Calculated properties

## Zr3TiN4 (Cmmm), neutral Zr vacancy (site 1 of 2), 32-atom cell, from the pure elements
r2SCAN results
E_f: 2.18 eV

## Mg2LaZn3 (P6/mmm), Cd_Mg center, 1 in 12
optB88-vdW results
remark: doubtful: it includes the strain energy of another functional's geometry
energy of substitution: -0.03 eV

## Ti8C5O3 (R-3m), V_Ti (q = 0) center (next to 4 C and 2 O), 32-atom cell, from the pure elements
vdW-DF-cx results
remark: doubtful: it includes the strain energy of another functional's geometry
E_f: 5.39 eV

## CuCoAs (P4/nmm), neutral As vacancy, 24-atom cell
PBEsol+DMFT results
highest long-lived on-site d-electron moment in the paramagnetic (PM) phase: 0.159 μB
largest equal-time local magnetic moment of any d shell: 1.405 μB

## AlPSe3 (C2/m), Se_P (q = 0) center, 30-atom cell
DD-r2SCANH results
remark: doubtful
theoretical largest gap near EF: 1.119 eV
theoretical energy gap between occupied and unoccupied states: 1.119 eV

## Cu2ZnBr4(101) surface (I-42m), 5.0 Å film
LDA results
EA: 3.25 eV

## SrSnGeO5 (C2/c), Bi_Ge center, 1 in 4
PBEsol results
energy of substitution: 3.85 eV

## D011 nickel trialuminide(001) surface, 7.2 Å film
r2SCAN results
WF: 4.17 eV

## Cs2SnCl2At2(100) surface (I4/mmm), 11.1 Å film
TM results
remark: doubtful: it includes the strain energy of another functional's geometry
surface energy per unit area: 0.17 J/m²

## Ga4PAs3 (Pm), neutral As-on-P antisite (site 2 of 2), 32-atom cell, from the pure elements
r2SCAN results
remark: doubtful: it includes the strain energy of another functional's geometry
E_f: 0.11 eV

## Pd3Ni(100) surface (I4/mmm), 7.6 Å film
PET-OMat-S (machine-learned potential) results
surface energy per unit area: 1.61 J/m²

## ordered ZnS0.25Se0.5Te0.25 (Amm2), Te_Zn (q = 0) center (next to 2 S and 2 Se), 32-atom cell
DD-RSH-CAM results
theoretical largest gap near EF: 1.096 eV
theoretical energy gap between occupied and unoccupied states: 1.096 eV
net spin magnetization integrated over the cell: 2 μB
maximum atom-resolved spin moment: 0.685 μB

## Sr2CaAg2 (P4/mbm), Ag_i (q = 0) center, 30-atom cell, from the pure elements
PBEsol results
E_f: 0.57 eV

## Mg2Ga2Al3 (C2/m), In substituting for Ga, 1 in 8
MS-PBEl results
DOS within ~0.4 eV of EF: 0.310 states/eV per atom

## MgCd2SeTe2 (Imm2), Al_Cd center (next to 2 Se and 2 Te), 1 in 10
optB88-vdW results
remark: doubtful: it includes the strain energy of another functional's geometry
energy of substitution: 0.47 eV

## MgRhPdZn(110) surface (F-43m), 8.6 Å film
WC results
remark: doubtful
WF: 4.44 eV

## Fe3Co5Pt (Imm2)
PBEsol+DMFT results
theoretical energy band gap: 0.00 eV

## RuCu2Al6 (P-3m1)
PBEsol results
formation energy: -0.22 eV per atom

## In2GaP3 (Pmn21), Zn substituting for Ga, 1 in 4
MACE-MPA-0 (machine-learned potential) results
energy of substitution: 0.21 eV

## CsCo3O6 (C2/m)
LDA results
DOS within ~0.4 eV of EF: 0.796 states/eV per atom

## ordered GaP0.2Sb0.8(100) surface (Imm2), 8.5 Å film
PBEsol results
theoretical energy band gap: 0.68 eV

## RaAgSF (P4/nmm)
TASK results
mh* (harmonic average over directions): 1.027 m₀

## ScZnRhO4 (Imma), V_Zn (q = 0) center, 28-atom cell, from the pure elements
r2SCAN+rVV10 results
E_f: 4.55 eV

## FeCoPt2 (Cm)
EAM (force field) results
volume: 12.8 Å^3/atom

## FeCo2Al8 (Immm)
PBEsol+DMFT results
remark: not the ground state
theoretical energy band gap: 0.00 eV

## Au6Mg5Cu3 (Amm2)
optB88-vdW results
remark: doubtful: it includes the strain energy of another functional's geometry
formation energy: -0.33 eV per atom

## ScAgSe2 (P212121), (010) surface, 9.8 Å film
PBEsol results
surface energy per unit area: 0.51 J/m²

## WAgCu (I4mm)
EAM (force field) results
remark: without LO-TO splitting
highest-frequency Γ mode without LO–TO splitting: 197 1/cm

## AgCrTe2 (R-3m)
MACE-MPA-0 (machine-learned potential) results
stiffness matrix element C44: 6.14 GPa
Poisson's ratio (Hill): 0.357

## GaAlNAs(110) surface (P222_1), 3.6 Å film
PET-OMAD-S (machine-learned potential) results
surface energy per unit area: 0.29 J/m²

## MoCo5 (P-62m)
r2SCAN results
remark: doubtful
volume: 11.3 Å^3/atom

## Mn3SnGe2 (P6/mmm), Pb_Sn center, 1 in 6
r2SCAN results
DOS within ~0.4 eV of EF: 0.474 states/eV per atom
spin polarisation of the electronic states near the Fermi level: -15.96 %
net spin magnetization integrated over the cell: 40.24 μB
maximum atom-resolved spin moment: 2.563 μB